clean GaAs(110) surface, surface Ga atom (bonded to 3 As, and to F of the adsorbate; 0.2 Å below the adsorbate-free surface's top heavy atom) beside reacted XeF2 (split into Xe (with no bond to the surface), F (on Ga) and F (on As)), coverage 0.74 per nm² by r2SCAN+rVV10 (remark: other products may be lower) → length of the shortest gallium–arsenic bond 2.42 angstrom, maximum bond distance r_max(Ga–As) 2.55 angstrom, interatomic distance of the Ga-F bond (substrate to adsorbate) 1.78 angstrom